| compound | symmetry | method | remark | highest optical phonon frequency at Γ [cm^-1] |
|---|---|---|---|---|
| Sr3Y2O6 | I4/mmm | DFT-r2SCAN | without LO-TO splitting | 623 |